{"compound": "amorphous In-Zn-O with In:Zn = 1:2", "system": "Zn atom (bonded to 4 O; 2.37 Å from the defect) at interstitial H (charge +1; as a hydroxyl; nearest metals Zn at 2.4 Å, Zn at 2.4 Å, Zn at 2.5 Å, Zn at 2.6 Å and In at 2.8 Å)", "method": "HSE06 on r2SCAN geometries", "remark": "such values missed their lab check; a learned potential made the glass; the sign means little, as η is near 1", "⁶⁷Zn quadrupole coupling constant (C_Q) [MHz]": -19.2}
{"compound": "amorphous InGaZnO_x (In/Ga/Zn molar ratio 5/1/6)", "system": "Zn atom (bonded to 5 O; 3.03 Å from the defect) at an O vacancy with one H 3.7 Å away (charge -1; as H on metal; the missing O was bonded to 2 In and 2 Zn; the metals nearest to the vacant site are Zn at 1.8 Å, In at 2.0 Å, Zn at 2.3 Å, In at 2.7 Å and In at 3.4 Å)", "method": "HSE06 on r2SCAN geometries", "remark": "such values missed their lab check; a learned potential made the glass; it may ionize in a larger cell; metals trap two of the electrons, and in HSE06 such forms are almost never as stable as charge +1", "⁶⁷Zn quadrupole coupling constant (C_Q) [MHz]": 18.5}
{"compound": "amorphous InGaZnO_x (In/Ga/Zn molar ratio 1/1/4)", "system": "Zn atom (bonded to 4 O; 3.44 Å from the defect) at an O vacancy (charge +2; the missing O was bonded to 4 Zn; nearest metals Zn at 1.9 Å, Zn at 2.0 Å, Zn at 2.2 Å, Zn at 2.5 Å and Zn at 3.4 Å)", "method": "r2SCAN", "remark": "such values missed their lab check; a learned potential made the glass; includes a lasting rearrangement of the glass", "⁶⁷Zn quadrupole coupling constant (C_Q) [MHz]": 22.9, "quadrupolar asymmetry parameter ηQ": 0.64}
{"compound": "amorphous Ga-Zn oxide (Ga:Zn = 1:5)", "system": "Zn atom (bonded to 4 O; 2.73 Å from the defect) at an O vacancy (charge +2; the missing O was bonded to 1 Ga and 2 Zn; nearest metals Ga at 2.4 Å, Zn at 2.7 Å, Zn at 2.7 Å, Zn at 2.7 Å and Zn at 2.8 Å)", "method": "LAK on r2SCAN geometries", "remark": "such values missed their lab check; a learned potential made the glass", "⁶⁷Zn quadrupole coupling constant (C_Q) [MHz]": -14.1}
{"compound": "amorphous Ga-Zn oxide (Ga:Zn = 1:2)", "system": "Zn atom (bonded to 4 O at 1.90 to 2.23 Å), defect-free, quenched sample 6", "method": "r2SCAN", "remark": "such values missed their lab check; a learned potential made the glass", "⁶⁷Zn quadrupole coupling constant (C_Q) [MHz]": 37.7, "quadrupolar asymmetry parameter ηQ": 0.39}
{"compound": "amorphous InGaZnO_x (In/Ga/Zn molar ratio 3/2/1)", "system": "Zn atom (bonded to 5 O; to 4 O without the defect; 3.38 Å from the defect) at an O vacancy holding one H (charge -1; as H on metal; the missing O was bonded to 1 In, 2 Ga and 1 Zn; nearest metals Ga at 1.8 Å, Ga at 2.2 Å, In at 2.5 Å, Ga at 3.0 Å and Zn at 3.2 Å)", "method": "r2SCAN", "remark": "such values missed their lab check; a learned potential made the glass; it may ionize in a larger cell; metals trap two of the electrons, and in HSE06 such forms are almost never as stable as charge +1; includes a lasting rearrangement of the glass; the sign means little, as η is near 1", "⁶⁷Zn quadrupole coupling constant (C_Q) [MHz]": 20.2, "quadrupolar asymmetry parameter ηQ": 0.98}
{"compound": "amorphous InGaZnO_x (In/Ga/Zn molar ratio 2/1/3)", "system": "Zn atom (bonded to 5 O; 3.26 Å from the defect) at an O vacancy holding one H (charge -1; as H on metal; the missing O was bonded to 2 In and 1 Ga; nearest metals Ga at 2.0 Å, In at 2.4 Å, In at 2.4 Å, Zn at 3.1 Å and Ga at 3.1 Å)", "method": "r2SCAN", "remark": "such values missed their lab check; a learned potential made the glass; it may ionize in a larger cell; metals trap two of the electrons, and in HSE06 such forms are almost never as stable as charge +1; includes a lasting rearrangement of the glass", "⁶⁷Zn quadrupole coupling constant (C_Q) [MHz]": 8.2, "quadrupolar asymmetry parameter ηQ": 0.71}
{"compound": "amorphous In-Zn-O with In:Zn = 1:5", "system": "Zn atom (bonded to 4 O at 1.90 to 2.02 Å), defect-free, quenched sample 6", "method": "r2SCAN", "remark": "such values missed their lab check; a learned potential made the glass", "⁶⁷Zn quadrupole coupling constant (C_Q) [MHz]": 19.7, "quadrupolar asymmetry parameter ηQ": 0.59}
{"compound": "amorphous In-Zn oxide (In:Zn = 1:3)", "system": "Zn atom (bonded to 4 O; 2.42 Å from the defect) at interstitial H (charge -1; as a hydroxyl; nearest metals Zn at 2.3 Å, Zn at 2.4 Å, Zn at 2.5 Å, Zn at 2.5 Å and Zn at 2.5 Å)", "method": "LAK on r2SCAN geometries", "remark": "such values missed their lab check; a learned potential made the glass; it may ionize in a larger cell; metals trap two of the electrons, and in HSE06 such forms are almost never as stable as charge +1", "⁶⁷Zn quadrupole coupling constant (C_Q) [MHz]": 17.5}
{"compound": "amorphous Ga-Zn-O with Ga:Zn = 1:1", "system": "Zn atom (bonded to 4 O; 2.99 Å from the defect) at an O vacancy (charge 0; the missing O was bonded to 2 Ga and 1 Zn; nearest metals Zn at 1.5 Å, Ga at 1.6 Å, Ga at 2.5 Å, Zn at 3.0 Å and Ga at 3.3 Å)", "method": "HSE06 on r2SCAN geometries", "remark": "such values missed their lab check; a learned potential made the glass", "⁶⁷Zn quadrupole coupling constant (C_Q) [MHz]": 39.3}
{"compound": "amorphous InGaZnO_x (In/Ga/Zn molar ratio 1/3/6)", "system": "Zn atom (bonded to 3 O and 1 H; to 4 O without the defect; 1.69 Å from the defect) at an O vacancy holding one H (charge +1; as H on metal; the missing O was bonded to 4 Zn; nearest metals Zn at 1.8 Å, Zn at 2.1 Å, Zn at 2.7 Å, Zn at 2.8 Å and Ga at 3.5 Å)", "method": "HSE06 on r2SCAN geometries", "remark": "such values missed their lab check; a learned potential made the glass", "⁶⁷Zn quadrupole coupling constant (C_Q) [MHz]": -10.4}
{"compound": "amorphous InGaZnO_x (In/Ga/Zn molar ratio 1/3/2)", "system": "Zn atom (bonded to 4 O at 1.93 to 2.15 Å), defect-free, quenched sample 6", "method": "r2SCAN", "remark": "such values missed their lab check; a learned potential made the glass", "⁶⁷Zn quadrupole coupling constant (C_Q) [MHz]": -27.7, "quadrupolar asymmetry parameter ηQ": 0.43}
{"compound": "amorphous In-Zn oxide (In:Zn = 1:1)", "system": "Zn atom (bonded to 6 O; 3.81 Å from the defect) at an O vacancy (charge 0; the missing O was bonded to 1 In and 3 Zn; nearest metals In at 1.9 Å, Zn at 2.0 Å, Zn at 2.3 Å, Zn at 2.4 Å and In at 2.9 Å)", "method": "LAK on r2SCAN geometries", "remark": "such values missed their lab check; a learned potential made the glass; it may ionize in a larger cell", "⁶⁷Zn quadrupole coupling constant (C_Q) [MHz]": 8.5}
{"compound": "amorphous InGaZnO_x (In/Ga/Zn molar ratio 2/3/1)", "system": "Zn atom (bonded to 4 O; 3.90 Å from the defect) at interstitial H (charge -1; as a hydroxyl; nearest metals Ga at 2.4 Å, Ga at 2.5 Å, In at 2.6 Å, Ga at 2.8 Å and In at 3.2 Å)", "method": "r2SCAN", "remark": "such values missed their lab check; a learned potential made the glass; the structure isn't a minimum in HSE06; metals trap two of the electrons, and in HSE06 such forms are almost never as stable as charge +1; the sign means little, as η is near 1", "⁶⁷Zn quadrupole coupling constant (C_Q) [MHz]": 7.9, "quadrupolar asymmetry parameter ηQ": 0.91}
{"compound": "amorphous InGaZnO_x (In/Ga/Zn molar ratio 2/1/1)", "system": "Zn atom (bonded to 4 O; to 5 O without the defect; 2.30 Å from the defect) at an O vacancy with one H 2.9 Å away (charge -1; as H on metal; the missing O was bonded to 2 In, 1 Ga and 1 Zn; the metals nearest to the vacant site are Ga at 1.6 Å, In at 1.9 Å, Zn at 2.3 Å, In at 2.3 Å and Zn at 3.0 Å)", "method": "HSE06 on r2SCAN geometries", "remark": "such values missed their lab check; a learned potential made the glass; it may ionize in a larger cell; metals trap two of the electrons, and in HSE06 such forms are almost never as stable as charge +1", "⁶⁷Zn quadrupole coupling constant (C_Q) [MHz]": -14.7}
{"compound": "amorphous InGaZnO_x (In/Ga/Zn molar ratio 1/1/2)", "system": "Zn atom (bonded to 4 O; 3.43 Å from the defect) at an O vacancy with one H 2.1 Å away (charge -1; as H on metal; the missing O was bonded to 2 Ga and 1 Zn; the metals nearest to the vacant site are Ga at 1.4 Å, Ga at 1.4 Å, Zn at 2.1 Å, In at 3.1 Å and Zn at 3.1 Å)", "method": "LAK on r2SCAN geometries", "remark": "such values missed their lab check; a learned potential made the glass; metals trap two of the electrons, and in HSE06 such forms are almost never as stable as charge +1", "⁶⁷Zn quadrupole coupling constant (C_Q) [MHz]": -16.8}
{"compound": "amorphous InGaZnO_x (In/Ga/Zn molar ratio 1/4/1)", "system": "Zn atom (bonded to 5 O at 1.89 to 2.34 Å), defect-free, quenched sample 5", "method": "r2SCAN", "remark": "such values missed their lab check; a learned potential made the glass", "⁶⁷Zn quadrupole coupling constant (C_Q) [MHz]": -27.0, "quadrupolar asymmetry parameter ηQ": 0.77}
{"compound": "amorphous In-Zn oxide (In:Zn = 2:1)", "system": "Zn atom (neighbours O at 1.93, 1.99, 1.99 and 2.06 Å; nearest metal Zn at 2.92 Å; 2.44 Å from the defect) at interstitial H (charge +1; as a hydroxyl; nearest metals Zn at 2.4 Å, Zn at 2.6 Å, In at 2.7 Å, In at 2.9 Å and In at 2.9 Å)", "method": "HSE06 on r2SCAN geometries", "remark": "such values missed their lab check; a learned potential made the glass; the sign means little, as η is near 1", "⁶⁷Zn quadrupole coupling constant (C_Q) [MHz]": -24.7, "quadrupolar asymmetry parameter ηQ": 0.93}
{"compound": "amorphous In-Ga-Zn oxide (In:Ga:Zn = 3:1:2)", "system": "Zn atom (bonded to 4 O; 3.05 Å from the defect) at an O vacancy with one H 4.0 Å away (charge -1; as H on metal; the missing O was bonded to 2 In and 2 Zn; the metals nearest to the vacant site are In at 1.3 Å, In at 1.7 Å, In at 2.8 Å, Zn at 3.8 Å and Ga at 3.8 Å)", "method": "HSE06 on r2SCAN geometries", "remark": "such values missed their lab check; a learned potential made the glass; metals trap two of the electrons, and in HSE06 such forms are almost never as stable as charge +1", "⁶⁷Zn quadrupole coupling constant (C_Q) [MHz]": 16.2}
{"compound": "non-crystalline InGaZnO4", "system": "Zn atom (bonded to 4 O; to 5 O without the defect; 3.46 Å from the defect) at an O vacancy with one H 2.7 Å away (charge -1; as H on metal; the missing O was bonded to 1 In and 2 Zn; the metals nearest to the vacant site are Zn at 1.2 Å, Zn at 1.8 Å, In at 2.3 Å, Ga at 2.9 Å and Ga at 2.9 Å)", "method": "r2SCAN", "remark": "such values missed their lab check; a learned potential made the glass; metals trap two of the electrons, and in HSE06 such forms are almost never as stable as charge +1; the sign means little, as η is near 1", "⁶⁷Zn quadrupole coupling constant (C_Q) [MHz]": -25.6, "quadrupolar asymmetry parameter ηQ": 0.95}